DFT results

With r2SCAN, we obtain for Ti2VIn in Fm-3m a bulk modulus of 107 GPa. With HSE06, we obtain for AgGaSnSe4 in I-4 a theoretical least direct gap of 1.86 eV. With r2SCAN+rVV10, we obtain for ordered Sb2Se1.5S1.5 in Pmc21, no. 26 a bulk modulus of 30 GPa. With r2SCAN, we obtain for YIrGe in Pnma, no. 62 an energy to give off solid Y of 1.63 eV per Y atom. Calculations on the (321) surface of Ti3Pt in Pm-3n with r2SCAN yield a work function of 3.68 eV. With r2SCAN, we obtain for MgHf2N3(203) in Pnma, no. 62 a work function of 2.06 eV. With r2SCAN, we obtain for Gd2Mo2O7 in Fd-3m, no. 227 a density of 7.41 g/cm³, an energy above competing phases of 44 meV/atom, a cohesive energy of 6.41 eV/atom and a states at Fermi level of 0.22 per eV per atom. Calculations on KInO2 in R-3m with r2SCAN yield a density of 5.33 g/cm³, an energy above competing phases of -117 meV/atom and a cohesive energy of 4.05 eV/atom.